Simulation summary

When tetragonal NbV4Ru5 (P4/mmm, tetragonal) is calculated with r2SCAN meta-GGA, the mean Bader charge (Nb) is 0.95 e, the mean Bader charge (V) is 1.13 e and the mean Bader charge (Ru) is -1.09 e.
When monoclinic Zr3Ni4As4 (Pm, monoclinic) is calculated with r2SCAN meta-GGA, the computed band gap is 0.00 eV.